Computed values

[RPBE] Rh (fcc) sigma-3 (112)[11̄0] symmetric tilt grain boundary containing Cr, 1 solute atom per 0.71 nm² (remark: the same calculation in r2SCAN missed its lab check): solute segregation energy to the lowest-energy site from a substitutional site in bulk Rh (negative if bound) = 0.02 eV
[HSE] interstitial O near the interface of amorphous La2O3 on amorphous SiO2, 2.0 Å into the amorphous SiO2 from interface 1, bonded to 1 La + 1 O + 1 Si at charge 0, bonded to 2 Si at charge -2, Fermi level at the VBM of amorphous La2O3, against O2 molecules (remark: one site in one model; not converged with the cell's size; not checked against measurements): formation energy (q = 0) = 1.33 eV
[TASK on r2SCAN+rVV10 geometries] a shorted capacitor of polar (Pca21) Hf0.5Zr0.5O2 (001) between Ti-ended TiN(111) electrodes, 8 cation planes thick, ordered alloy, rock-salt TiN strained to fit the film, abrupt single-domain model, polarization counted from cubic fluorite, with 1/2 N added for each outermost cation at its top interface, at the bottom electrode (remark: the same calculation in r2SCAN+rVV10 missed its lab check; a band edge is near the Fermi level in r2SCAN+rVV10, so carriers may spill into the film; electrons in the film probably pin an interface's barrier; includes any change in the interface's bonding): electron barrier change ΔΦn upon polarization switching (away from the electrode minus toward it) = 0.55 eV
[HSE06 on r2SCAN geometries] amorphous In-Ga-Zn-O (In:Ga:Zn = 1:1:2), Ga atom (bonded to 4 O; 3.29 Å from the defect) at an O vacancy (charge 0; the missing O was bonded to 2 In and 2 Zn; nearest metals Zn at 1.6 Å, In at 1.9 Å, In at 2.4 Å, Zn at 2.6 Å and Ga at 3.3 Å) (remark: such values missed their lab check; a learned potential made the glass): ⁷¹Ga NMR quadrupolar coupling parameter C_Q = 11.8 MHz
[HSE] Ga_As centre near the interface of HfO₂-capped GaAs(110), IF 1, upper (110) GaAs face against HfO₂, depth 1.1 Å in GaAs, NN: 3 Ga, 1 Hf (remark: one site in one model; this method missed its lab check): effective correlation energy U (negative for negative-U behavior), charge state +1 = 0.08 eV
[r²SCAN] (213̄1) twin in hcp Ru doped with Zn at the boundary, 1 solute atom per 0.93 nm² (remark: this method missed its lab check): solute segregation energy to the lowest-energy site from a substitutional site in bulk Ru (negative if bound) = -0.63 eV
[transition-state theory on r2SCAN+rVV10] isolated gold adatom on the (111) surface of silver subjected to 1.5% tensile biaxial strain (remark: not checked against measurements): per-path rate constant for hopping in the lowest-barrier direction at 25 °C = 4.3e+10 s⁻¹
[r2SCAN+rVV10] lone Fe ad-atom directly on ZrN(100), with no layer in between, unreacted with the surface (remark: this method missed its lab check): atomic binding energy to the surface, referenced to the atom in vacuum (positive if bound) = 3.12 eV
[G0W0@ωB97X-D3(BJ)//ωB97X-D3(BJ)] gaseous InCl(OiPr), name: chloro(isopropoxo)indium (remark: not checked against measurements): EB of occupied level 13 (numbered from the HOMO, degenerate levels grouped) = 15.6 eV, EB of occupied level 14 (numbered from the HOMO, degenerate levels grouped) = 16.2 eV, EB of occupied level 15 (numbered from the HOMO, degenerate levels grouped) = 19.3 eV, EB of occupied level 16 (numbered from the HOMO, degenerate levels grouped) = 22.7 eV, EB of occupied level 17 (numbered from the HOMO, degenerate levels grouped) = 23.7 eV, EB of occupied level 18 (numbered from the HOMO, degenerate levels grouped) = 24.3 eV
[transition-state theory on PBEsol with r2SCAN+rVV10's prefactor] isolated titanium adatom on the (111) surface of copper subjected to 3% tensile biaxial strain (remark: not checked against measurements; only a scale, as the barrier is under 3 kT): per-path rate constant for hopping in the lowest-barrier direction at 25 °C = 7.2e+11 s⁻¹, per-path rate constant for hopping in the lowest-barrier direction at 100 °C = 8.8e+11 s⁻¹, per-path rate constant for hopping in the lowest-barrier direction at 250 °C = 1.1e+12 s⁻¹, per-path rate constant for hopping in the lowest-barrier direction at 400 °C = 1.2e+12 s⁻¹
[r2SCAN on HSE06 geometries] wurtzite AlN, Ge_Al-Ti_Al pair, charge -1, spin 1/2, about Cs symmetry, nucleus: Al with 4 N at 1.80 to 1.91 Å, 3.05 Å from the atom with the most spin, mean of 2 alike (remark: the isotropic part lacks core polarization): a_iso(²⁷Al) = -1.33 MHz, ²⁷Al anisotropic hyperfine constant b (A∥ = a + 2b) = 0.52 MHz
[r2SCAN+rVV10] bare In₀.₅Ga₀.₅As(110) surface, O atom (bonded to Ru, and to As and In of the surface) of intact adsorbed RuO4, at a coverage of 0.69/nm² (remark: the alloy is an ordered stand-in; a bond of the surface opens): length of the O–Ru bond = 1.94 Å, O(adsorbate)-As(surface) bond distance = 1.90 Å, O(adsorbate)-In(surface) bond distance = 2.32 Å, height above the topmost non-hydrogen atom of the adsorbate-free surface = 0.8 Å
[RPBE//rev-vdW-DF2] c-C(CO)CHCHCHCH/Pt(111) (remark: the same calculation in rev-vdW-DF2 missed its lab check on binding energies): G_ads (harmonic), 10 Pa, 200 °C = 0.08 eV, G_ads (harmonic), 10 Pa, 300 °C = 0.39 eV, G_ads (harmonic), 10 Pa, 400 °C = 0.70 eV
[r2SCAN on r2SCAN+rVV10 geometries] bare zinc-blende ZnS(110), N atom (bonded to 2 C, and to Zn of the surface) of intact adsorbed pyridine, at a coverage of 0.82/nm² (remark: less sure, as electrons probably drifted into a level that the hole pulls down): N Bader charge (core-hole state, incl. hole charge) = -1.22 e, gain in QTAIM electron population of the adsorbate due to the core hole (exaggerates the charge transfer) = 0.29
[DD-r2SCAN] monoclinic Ga₂O₃, S_O-Vac_O pair, first O site 3-coordinate by Ga, mean 1.91 Å, second O site 4-coordinate by Ga, mean 2.01 Å, spin-only moments 1 μB (charge +3) and 0 μB (charge +2) (remark: one charge is never the lowest (negative U); the same atoms are lower as another defect; the pair isn't bound at some charges): (3+/2+) CTL above the VBM = 1.05 eV, (3+/2+) CTL below the CBM = 4.50 eV
[harmonic transition-state theory on RPBE//rev-vdW-DF2] N₂H₄* → 2 NH₂* on Cl-precovered Ir(111) (7.8 Cl/nm²), supercell area of 1.03 nm² (remark: the layer rearranges into a higher form than its reference, and a lower one may exist; the search may have missed a lower arrangement of the layer; the saddle is mainly another motion than the bond's breaking): log10 k_fwd (s⁻¹) at 200 °C = 3.6, log10 k_fwd (s⁻¹) at 300 °C = 5.5, log10 k_fwd (s⁻¹) at 400 °C = 6.9, log10 of the site-normalized backward rate constant in s⁻¹ at unit coverages, 300 °C = 8.6
[r²SCAN] diamond cubic Si (Fd-3m), S on Si's site next to interstitial F, charge 0, C1 but nearly Cs symmetry, atom: the defect's S, with 3 Si and 1 F as neighbours (remark: a nearby empty level may soften the modes too much): maximum eigenvalue of the atom's 3×3 on-site Hessian block (all other atoms frozen) = 8.85 eV/Å², on-site force constant along the intermediate principal axis (all other atoms fixed) = 8.40 eV/Å², on-site IFC (softest axis, other atoms fixed) = 7.31 eV/Å²
[r2SCAN molecular dynamics] pristine Cu₂O(111), recoil ejection of O from the surface, O sitting 0.01 Å below the top atom, 3-fold coordinated to substrate Cu, one run after a 7.197 eV kick straight out along the normal, lateral cell area 1.24 nm², 0 K: upward displacement of the O atom at 5.94 fs = 0.54 Å, upward displacement of the O atom at 12.99 fs = 1.06 Å, upward displacement of the O atom at 23.17 fs = 1.59 Å, upward displacement of the O atom at 34.65 fs = 2.02 Å, upward displacement of the O atom at 51.74 fs = 2.54 Å, upward displacement of the O atom at 72.74 fs = 3.07 Å
[HSE06 ΔSCF on r2SCAN+rVV10 geometries] bare (0001)-oriented β-Si₃N₄ surface, C atom (in C8H19N2Si; bonded to N and 3 C; one of 2 alike) of reacted SiH2(NHtBu)2 (split into C8H19N2Si (on N and Si), H (on Si) and 2 × H (on N)), at a coverage of 0.67/nm² (remark: its lab check passed, but had no case like this; the surface is metastable, as it has a lower form; other products may be lower): C 1s core ionization energy (relative to the vacuum level of the surface with no adsorbate, calibrated using one experimental peak) = 291.57 eV
[RPBE//r2SCAN+rVV10] HF/Si₀.₅Ge₀.₅(100)-p(2×2) (buckled dimers) at 6.5 HF nm⁻², from the clean surface, removal of one surface atom as SiF3(g), 1.23 nm² supercell (remark: not checked against measurements; a rebuilt layer, which a real surface needn't reach; an upper bound; one random arrangement of the alloy): energy required for removal at the least strongly held site found, any ligands being taken from the surface = 2.42 eV
[HSE] α-Al₂O₃, Mo_Al, spin magnetic moments of 1 and 0 μB in charge states -2 and -3, respectively (remark: such energies were too low in their lab check): vertical absorption energy for exciting an electron from the defect at charge -3 to the conduction band = 1.28 eV, vertical emission energy for radiative hole capture at charge state -3 = 6.83 eV
[transition-state theory on rev-vdW-DF2//r2SCAN+rVV10] otherwise clean Ge(001)-2×1, reaction F* + H* → HF(g) (recombinative desorption) at the two atoms of one dimer (Ge-F and Ge-H), 2.56 nm² cell (remark: r2SCAN+rVV10 missed its lab check on barriers): log10[k(300 °C)/s⁻¹] = 0.7, log10[k(400 °C)/s⁻¹] = 2.6, log10[k(500 °C)/s⁻¹] = 4.0
[LAK on r2SCAN geometries] amorphous Ga-Zn-O with Ga:Zn = 1:1, O atom (bonded to 2 Ga and 2 Zn at 1.85 to 2.18 Å), undefected host, quenched structure no. 6 (remark: such values missed their lab check; a learned potential made the glass): ¹⁷O QCC (C_Q) = 2.06 MHz
[r²SCAN] amorphous Ga-Zn-O with Ga:Zn = 2:1, Ga atom (bonded to 4 O; to 5 O without the defect; 2.61 Å from the defect) at interstitial H (charge -1; as H on metal; nearest metals Ga at 1.5 Å, Ga at 2.6 Å, Ga at 2.8 Å, Ga at 3.1 Å and Zn at 3.1 Å) (remark: such values missed their lab check; a learned potential made the glass; usually not the lowest form at this charge; includes a lasting rearrangement of the glass): ⁷¹Ga NMR quadrupolar coupling parameter C_Q = -17.2 MHz, EFG asymmetry parameter η = 0.83